Calculated properties

formula & system & functional & remark & core-level W 4f7/2 binding energy (from the Fermi level, calibrated to one measured line) [eV] & core-level W 4f7/2 binding-energy shift (relative to the substrate's own line) [eV] \\
\hline
bare W(110) slab & surface W atom (bonded to H and 10 W, and to O of the adsorbate; 0.1 Å above the adsorbate-free surface's top heavy atom) beside the adsorbed product of the step H2O → OH* + H* (H2O dissociates at a bond to H), coverage 0.88 × 10¹⁴ cm⁻² & PBEsol ΔSCF on r²SCAN+rVV10 geometries & its lab check passed, but had no case like this; the product may have lower forms & 31.41 & 0.02 \\